Simulation summary

When an In atom (neighbours O at 2.13, 2.17, 2.18, 2.25, 2.32 and 2.50 Å; nearest metal Zn at 3.06 Å; 4.35 Å from the defect) at an O vacancy (charge +1; the missing O was bonded to 1 In, 1 Ga and 2 Zn; nearest metals Zn at 1.6 Å, Ga at 1.9 Å, Zn at 2.3 Å, In at 3.0 Å and Ga at 3.2 Å) in amorphous form of InGaZnO4 is calculated with r2SCAN meta-GGA (remark: not checked against measurements; a learned potential made the glass; the structure isn't a minimum in HSE06; this method's Ga and In couplings were 30 to 70% too small in two measured radicals; the isotropic part lacks core polarization; this form is never the stable one in HSE06), the a_iso(¹¹⁵In) is 66.9 MHz, the principal ¹¹⁵In hyperfine coupling constant of least magnitude is 66.4 MHz, the intermediate-magnitude principal value of the ¹¹⁵In hyperfine tensor is 66.6 MHz and the strongest principal hyperfine coupling to the indium-115 nucleus is 67.8 MHz.